Computed values

DD-PBE0 on HSE06 geometries gives a V_O center in monoclinic ZrO2 (charge -1, spin 1/2, on the O site with 4 Zr at a mean 2.21 Å, about C1 symmetry, nucleus: Zr with 6 O at 2.03 to 2.32 Å, 3.31 Å from the atom with the most spin) (remark: hardly checked against measurements for such a metal; much of the isotropic part may be the PAW potential's error; the isotropic part is numerically unsure by about 3 MHz; the orbital term is left out, and may be large; the isotropic part lacks core polarization) an isotropic ⁹¹Zr hyperfine coupling a of 11.3 MHz.

transition-state theory on rev-vdW-DF2//r2SCAN+rVV10 gives the reaction Ru(tmm)(CO)3 → Ru(tmm)(CO)2* + CO (Ru(tmm)(CO)3 = tricarbonyl(trimethylenemethane)ruthenium) at a full inhibitor layer of (dimethylamino)trimethylsilane (bound by SiMe3(NMe2) + H* → SiC3H9* + C2H7N; 2.8 per nm²) on OH-terminated amorphous SiO2 (4.1 OH nm⁻²) (1.45 nm² surface unit cell, gas-phase pressure of 10 Pa) (remark: not checked against measurements; from a constrained structure, not a true saddle; one patch of a glass that a learned potential made; the slab has a lower form; with estimated vibrations) a Arrhenius activation energy of the reaction from the adsorbed state (250 °C) of 3.52 eV, a log10 of the rate constant of the reaction from the adsorbed state in s⁻¹ (250 °C) of -22.0 and a log10 of the reaction probability per collision (250 °C) of -36.2.

r²SCAN predicts that an O atom (bonded to 1 In, 2 Ga and 1 Zn at 1.86 to 2.33 Å) in amorphous form of InGaZnO4 (defect-free, melt-quenched sample 4) (remark: such values missed their lab check; a learned potential made the glass) has a quadrupole coupling C_Q of ¹⁷O of 3.16 MHz and a field-gradient asymmetry η of 0.64.

r²SCAN gives an O atom (bonded to 1 Ga and 2 Zn; 3.62 Å from the defect) at an O vacancy holding two H (charge +2; as one H on metal and a hydroxyl; the missing O was bonded to 2 Ga and 1 Zn; nearest metals Ga at 1.4 Å, Zn at 1.9 Å, Ga at 2.3 Å, Zn at 3.6 Å and Zn at 3.6 Å) in amorphous Ga-Zn oxide (Ga:Zn = 1:5) (remark: such values missed their lab check; a learned potential made the glass; includes a lasting rearrangement of the glass) a quadrupole coupling C_Q of ¹⁷O of 4.49 MHz and a field-gradient asymmetry η of 0.41.

ωB97X-D3(BJ) gives gaseous ScBr⁻ (doublet, anion of: scandium monobromide) a Sc-Br distance of 2.587 Å.

r2SCAN molecular dynamics predicts that the recoil ejection of SiF2 from the surface of initially bare Si(100), with buckled dimers (p(2×2)), then modified (added F: 8.5 per nm²) (kick along the outward normal to the group SiF2 as a whole, which has 2 Si-Si bonds to the surface and whose Si lies 1.49 Å below the highest atom, 1.18 nm² cell at 0 K) (remark: not checked against measurements; may be off, as the trajectory didn't conserve energy well) has an outward kinetic energy left to the SiF2 once it has escaped (estimated after a recoil of 5.12 eV) of 0.08 eV.

ωB97X-D3(BJ) predicts that gaseous Pt(acac)Cl (acac: acetylacetonate) has a dipole moment of 5.16 D.

r2SCAN + SOC + Boltzmann transport with a constant relaxation time gives L10 AuCu (P4/mmm) (r2SCAN lattice parameters and atomic positions) (remark: the same calculation in r2SCAN missed its lab check on Hall coefficients for a constant mean free path; the lattice has imaginary phonons at 295 K in one or more functionals) an ordinary weak-field Hall coefficient at 295 K (negative if electron-like) (field along a) of -0.527 ×10⁻¹⁰ m³/C, an ordinary weak-field Hall coefficient at 295 K (negative if electron-like) (field along c) of -0.295 ×10⁻¹⁰ m³/C and an ordinary weak-field Hall coefficient at 295 K (negative if electron-like) (averaged over directions) of -0.450 ×10⁻¹⁰ m³/C.

GGA-PBEsol predicts that diffusion of interstitial Pt in beta-Si3N4 (path: the lowest for long-range travel along one line, charge 0) (remark: not checked against measurements) has a lowest principal value of the saddle's elastic dipole less the ground state's orientation average (positive if it expands the crystal) of -8.9 eV, a middle principal value of the saddle's elastic dipole less the ground state's orientation average (positive if it expands the crystal) of -0.9 eV and a highest principal value of the saddle's elastic dipole less the ground state's orientation average (positive if it expands the crystal) of 7.6 eV.

HSE predicts that L12 Ir3Hf (r2SCAN lattice parameters and atomic positions) has a mean Fermi velocity of 7.74 ×10⁵ m/s.

RPBE predicts that fluorine segregated at the Mo(110)∥Si-terminated 3C-SiC(111) coincidence interface (Γ = 1/0.84 atoms/nm², 6:5 interface supercell, twisted by 19.5°, SiC lattice strained 2.3% and 0.2%) (remark: not checked against measurements; an idealized interface, with no sites tried inside the SiC) has a segregation energy from a substitutional site in bulk Mo (negative if bound) (most stable site) of -2.45 eV.

r²SCAN predicts that interstitial H in HfZrO4 (Pc) (polar orthorhombic phase, Hf and Zr in alternate (001) planes, charge +1, C1 symmetry) has a bond length H-O (at the defect) of 0.974 Å, a distance H···O (to the nearest acceptor that the defect's H faces) of 1.99 Å and a net spin moment of 0 μB.

HSE predicts that a vacancy of Ga in beta-Ga2O3 (C2/m) (charge -2, spin 1/2, on the Ga site with 4 O at a mean 1.84 Å, about Cs symmetry, nucleus: Ga with 6 O at 1.91 to 2.11 Å, 1.98 Å from the atom with the most spin, mean of 2 alike) (remark: the state is in doubt; the isotropic part lacks core polarization) has an isotropic ⁶⁹Ga hyperfine coupling a of -83.9 MHz and an axial ⁶⁹Ga hyperfine coupling b (A∥ = a + 2b) of -0.69 MHz.

HSE06 ΔSCF predicts that an O atom (bonded to 1 Si at 1.63 Å and 1 Ti at 1.78 Å with an angle of 170°; bonded to the added Ti; 0.6 Å into the amorphous SiO2 from the interface) at Ti on Hf's site (charge 0; 0.4 Å into the amorphous HfO2 from the interface) in a stack of amorphous HfO2 film on amorphous SiO2 (remark: atoms' shifts narrowly missed their lab check; one small model of the interface; includes this model's interface dipole) has a core-level O 1s binding-energy shift (relative to the mean line inside the amorphous HfO2 without the defect) of 0.71 eV.

DD-RSH-CAM gives a Cr_i center in 4H-SiC (remark: a lower state may be missing; this method missed its lab check on levels) a zero phonon line (electron capture at charge +2) of 1.84 eV, a relaxation energy (electron capture at charge +2) of 0.37 eV, a mean phonon energy (electron capture at charge +2) of 96 meV, a lower bound on the Huang Rhys factor (electron capture at charge +2) of 3.9, a classical barrier to nonradiative capture (electron capture at charge +2) of 1.45 eV and an emission peak if radiative (electron capture at charge +2) of 1.47 eV.

HSE06 ΔSCF on r2SCAN geometries gives the nearest metal to an H on metal at interstitial H (charge -1) in amorphous Ga-Zn oxide (Ga:Zn = 1:2) (remark: not checked against measurements; a learned potential made the glass; without the cell's charged background, about 0.2 eV higher per unit of positive charge; some sites include a lasting rearrangement of the glass; most sites probably have a lower form) a core-level Zn 2p binding-energy shift (relative to its element's mean in the defect-free film, mean over 6 sites where that is Zn) of -0.05 eV, a core-level Zn 2p binding-energy shift (relative to its element's mean in the defect-free film, lowest of 6 sites where that is Zn) of -0.41 eV and a core-level Zn 2p binding-energy shift (relative to its element's mean in the defect-free film, highest of 6 sites where that is Zn) of 0.48 eV.

r2SCAN+rVV10 gives methoxo(methyl)bis(methylcyclopentadienyl)hafnium adsorbed on bare cubic TaN(100), distorted (1.54 nm² supercell) (remark: a structure isn't fully relaxed; its electronic state is in doubt; the ideal slab's distortion is peculiar to this cell) a change in the cell's dipole moment on adsorption (positive if its positive end points outward) of 0.58 e Å, a change in work function on adsorption of -0.77 eV, a zero-point correction to the adsorption energy of 0.06 eV and a harmonic entropy of adsorption (250 °C, 1 bar) of -261 J/(mol K).

GGA-PBEsol gives wurtzite GaN with compensating vacancies on 2.08% of the cation sites and compensating vacancies on 2.08% of the N sites (stress-free, Ga47N47 cell, uniform polarization reversal through the layered hexagonal structure) (remark: not checked against measurements) a switching barrier of 398.7 meV per formula unit and an energy of the reversed state relative to the start, with the dopants left in place of -0.1 meV per formula unit.

transition-state theory on rev-vdW-DF2//r2SCAN+rVV10 gives the reaction [C4H9S]* + Hf(NMe2)4 → NMe2* + [C4H9S]Hf(NMe2)3 (Hf(NMe2)4 = tetrakis(dimethylamido)hafnium) at a full inhibitor layer of butanethiol (bound by BuSH → C4H9S* + ½ H2; 5.4 per nm²), less one molecule per cell, on Pt(111) (clean surface) (1.67 nm² surface unit cell, gas-phase pressure of 10 Pa) (remark: not checked against measurements; a surface atom is drawn up, over an unknown barrier; from a constrained structure, not a true saddle; with estimated vibrations) a log10 of the rate constant of the reaction from the adsorbed state in s⁻¹ (250 °C) of -21.6.

optB88-vdW//rev-vdW-DF2 gives the elementary step CHCHCHC* + * → CCHCHC* + H* on Ni(111) (remark: the same calculation in rev-vdW-DF2 missed its lab check) an activation barrier from the adsorbed reactant of 0.57 eV.

harmonic transition-state theory on RPBE//rev-vdW-DF2 gives the reaction Ru(acac)2(CO)2* → Ru(CH3C(O)CHC(CH2)O)(acac)(CO)2* + H* on Ru(0001) precovered with 1.3 acac per nm² (1.59 nm² cell, acac: acetylacetonate) (remark: the barrier may be too high, as the path starts above the reactants' lowest state; any barrier to entering the layer is left out; may be too fast, as any rise to the separated fragments isn't counted) a log10 of the reaction probability per collision from the gas (300 °C, if the layer doesn't block it) of -17.8.

LAK on r2SCAN geometries predicts that ZnO (P63mc) with Si on 6.25% of the Zn sites (2.6×10²¹ cm⁻³) (periodic array of neutral dopants, at the undoped r2SCAN lattice, no spin-orbit coupling) (remark: the same calculation in HSE06 missed its lab check) has an optical effective mass along c (undoped host with as many electrons in rigid bands) of 0.669 m_e and an optical effective mass perpendicular to c (undoped host with as many electrons in rigid bands) of 0.711 m_e.

r2SCAN+rVV10 gives the polar Pca2₁ phase of Hf0.5Zr0.5O2 with 18.8 cat.% Ti (fully relaxed, single Hf13Zr13Ti6O64 SQS) (remark: not checked against measurements; uncertain, as one strain is very soft) a Hill bulk modulus of 136 GPa and a Hill shear modulus of 96 GPa.

HSE06 on r2SCAN+rVV10 geometries gives tetragonal P42/nmc HfO2 with Sm substituting 18.8% of the cation sites and charge-compensating vacancies on 4.69% of the O sites (fully relaxed, single Hf26Sm6O61 SQS) (remark: the same calculation in r2SCAN+rVV10 missed its lab check; the polar phase is strongly distorted; the tetragonal cell is distorted, and is tetragonal only on average; nearer to cubic than to tetragonal) an energy relative to the polar Pca21 phase of -65.7 meV per formula unit.

rev-vdW-DF2 gives cyclo[CH2CH2CH2CHCHCH] adsorbed on Si-terminated C54-TiSi2(111) (remark: this method missed its lab check) a formation energy (against CH4(g) and H2(g)) of 5.06 eV.

scalar-relativistic MP2 predicts that the Tc–Ir pair (neutral atoms, isolated) (lowest state found, referenced to the free atoms) (remark: not checked against measurements; lacks spin-orbit coupling, which matters here) has an interaction energy (1.1 Å apart) of 142.8 eV, an interaction energy (1.2 Å apart) of 85.00 eV, an interaction energy (1.3 Å apart) of 49.08 eV, an interaction energy (1.4 Å apart) of 26.87 eV and an interaction energy (2 Å apart) of -4.246 eV.

GGA-PBEsol predicts that Sn4As3 (R-3m) (r2SCAN lattice parameters and atomic positions) (remark: without dispersion, so weakly bound layers or chains may lie too far apart) has a mean Fermi velocity of 9.35 ×10⁵ m/s.

r2SCAN-D4//ωB97X-D3(BJ) gives the gas-phase dissociative ionization e⁻ + Zr(SiH3)(OMe)3 → Zr(OMe)3⁺ + SiH3 + 2 e⁻ (remark: not checked against measurements) a thermochemical threshold energy at 0 K of 8.35 eV.

RPBE//rev-vdW-DF2 gives Mo(PhEt)2 adsorbed on Mo(110) precovered with 4.6 O per nm² (1.75 nm² cell, PhEt: ethylbenzene) (remark: the same calculation in rev-vdW-DF2 missed its lab check on clean surfaces) an adsorption energy (negative if bound) of 0.66 eV and a change in adsorption energy from the clean surface (positive if weaker) of 0.45 eV.

ωB97M-V//ωB97X-D3(BJ) predicts that gaseous InH3(PMe3) (name: trihydrido(trimethylphosphine)indium) (remark: the ion is at best metastable) has a In 5p share of the extra electron's orbital in the fragmented anion of 74 %, a In 5s share of the extra electron's orbital in the fragmented anion of 13 %, a H 1s share of the extra electron's orbital in the fragmented anion of 10 % and a root-mean-square radius of the extra electron's orbital in the fragmented anion of 2.2 Å.

LAK on r2SCAN geometries gives an In atom (neighbours O at 2.09, 2.13, 2.19, 2.29, 2.45 and 2.54 Å; nearest metal Zn at 2.98 Å; 5.24 Å from the defect) at an O vacancy (charge +1; the missing O was bonded to 1 In and 3 Zn; nearest metals In at 2.0 Å, Zn at 2.4 Å, Zn at 2.5 Å, Zn at 2.7 Å and Zn at 3.7 Å) in amorphous multicomponent oxide with In, Ga and Zn cations in a mole ratio of 5:1:6 (remark: a learned potential made the glass; this form is never the stable one in HSE06) a net s spin on the atom (in its PAW sphere) of 0.001 electrons, a net p spin on the atom (in its PAW sphere) of 0.001 electrons and a net d spin on the atom (in its PAW sphere) of 0.000 electrons.

r²SCAN predicts that an O atom (bonded to 2 Ga and 1 Zn; 3.58 Å from the defect) at interstitial H (charge -1; as a hydroxyl; nearest metals Zn at 2.3 Å, Ga at 2.3 Å, Ga at 2.5 Å, Ga at 3.2 Å and Zn at 3.3 Å) in a-Ga-Zn-O (cation ratio Ga:Zn = 1:1) (remark: such values missed their lab check; a learned potential made the glass; it may ionize in a larger cell; metals trap two of the electrons, and in HSE06 such forms are almost never as stable as charge +1; includes a lasting rearrangement of the glass) has a quadrupole coupling C_Q of ¹⁷O of 3.49 MHz and a field-gradient asymmetry η of 0.39.